Computed values

With DFT (r2SCAN), we obtain for Ti3ZrSb2P2 (P3m1) a volume of 18.8 Å³ per atom. With HSEsol, we obtain for Sn3Ag2 (P-3m1) a volume of 23.7 Å³ per atom. Calculations on Si2CSn (Fmm2) ((001) plane strained biaxially by +3.6%) with DFT (r2SCAN) yield a volume of 19.6 Å³ per atom. Calculations on AlZn2SrGe (Fmm2) with DFT (r2SCAN) yield a volume of 20.3 Å³ per atom.